Computed values

| compound | symmetry | functional | result |
|---|---|---|---|
| LaAu11Sn | C2/m | r²SCAN | 5d-projected local density of states at the Fermi level per eV per lanthanum atom 0.57; 4f-projected local density of states at the Fermi level per eV per lanthanum atom 0.10; 5d-projected local density of states at the Fermi level per eV per gold atom 0.074; 5s-projected local density of states at the Fermi level per eV per tin atom 0.15; 5p-projected local density of states at the Fermi level per eV per tin atom 0.34 |
| Al2Br8Rh | C2/m, No. 12 | HSE06 | theoretical VBM–CBM gap 2.39 eV |
| C18H24CuN6O6 | P-1, No. 2 | r2SCAN+rVV10 | N 2p PDOS per atom integrated over occupied states 3.9; DOS-weighted average of E − E_VBM over occupied N 2p states -5.34 eV; H 1s PDOS per atom integrated over occupied states 0.6; DOS-weighted average of E − E_VBM over occupied H 1s states -6.54 eV; Cu 3d PDOS per atom integrated over occupied states 9.3; DOS-weighted average of E − E_VBM over occupied Cu 3d states -2.69 eV |
| alpha-Po | - | r2SCAN+rVV10 | Im ε_inter at ħω = 0.5 eV 9.9; Im ε_inter at ħω = 0.75 eV 2.6; Im ε_inter at ħω = 1 eV 1.1; Im ε_inter at ħω = 1.25 eV 0.55; Im ε_inter at ħω = 1.5 eV 0.32; Im ε_inter at ħω = 2 eV 0.14 |
| Ac2Br2Ge | R-3m, No. 166 | r2SCAN+rVV10 | V_zz at the Br nucleus -2.62 ×10²¹ V/m²; bromine electric field gradient (EFG) asymmetry parameter 0.00; unsigned quadrupole coupling constant (QCC) of Br 19.5 MHz; highest pure quadrupole resonance frequency of bromine 9.77 MHz |
| Ca5N8Pu3 | R-3m, No. 166 | r²SCAN | Pu 6d PDOS per atom integrated over occupied states 1.8; Pu 6d-band center vs. E_F (occupied states) -2.96 eV; Pu 5f PDOS per atom integrated over occupied states 4.9; Pu 5f-band center vs. E_F (occupied states) -1.50 eV; N 2p PDOS per atom integrated over occupied states 4.2; N 2p-band center vs. E_F (occupied states) -2.39 eV |
| Li2CuO2 | Immm | r2SCAN+U | avg. Bader charge (Li) 0.88 e; avg. Bader charge (Cu) 1.05 e; avg. Bader charge (O) -1.41 e |
| AgAlSnS4 | I-4 | r²SCAN | m_e* in the ab plane 0.28 mₑ; electron effective mass along the c axis 0.39 mₑ |
| Tl3YSb2S6 | C2/m | r2SCAN with spin–orbit coupling | spin splitting ΔE_VB 0.00 meV; VB spin-splitting coefficient α 0.00 eV Å; magnitude of the conduction-band spin splitting 0.00 meV; spin-splitting strength α in the conduction band 0.00 eV Å |
| Sn2Se3 | R-3c | r2SCAN+rVV10 | C11 68.4 GPa; C12 45.3 GPa; C13 46.7 GPa; C33 91.4 GPa; C44 17.4 GPa; C14 -2.0 GPa |
| Ba8Au3Zn | R-3m | r2SCAN+rVV10 | volume 48.3 Å3/atom |
| Al4Co3Y3 | Pnma, No. 62 | r²SCAN | shortest Co–Al bond length 2.44 angstrom; shortest Y–Co bond length 2.70 angstrom |
| Se2Te4Ti3 | P3m1, No. 156 | r2SCAN+rVV10 | density of states at the Fermi level 0.34 per eV per atom |
| Ba2TiTaO6 | Immm | r2SCAN+U shifted to the HSE06 gap | theoretical onset energy in excess of the band gap E_g 0.61 eV; absorption threshold for vertical transitions at α = 10 μm⁻¹ 2.75 eV; direct-transition absorption coefficient α(589 nm) 3.3 per μm; theoretical maximum power conversion efficiency of a 0.5 μm thick solar cell from direct absorption 14.2 % |
| Li2LaGdF8 | I-4 | r²SCAN | unsigned quadrupole coupling constant (QCC) of Gd 179 MHz; highest pure quadrupole resonance frequency of gadolinium 89.6 MHz |
| NaCeP4O12 | P21/c | r2SCAN+U | ΔH_f -2.75 eV atom⁻¹ |